First-principles data

Formula	Space group	System	Functional	Result
ordered Sn₀.₅Ge₀.₅Se	Cmc2₁	biaxial ε∥ = +0.8%, (100) plane	rev-vdW-DF2	cell parameter a 5.853 Å; unit cell dimension b 5.942 Å; c 11.99 Å; calculated density 5.565 g/cm3; avg. NN distance rNN 2.687 Å; minimum distance from Se to its nearest neighbors 2.614 Å
intermetallic Ni₃Al₄	C2/m	-	SevenNet-l3i5 (machine-learned potential)	ΔHf -0.5 eV/atom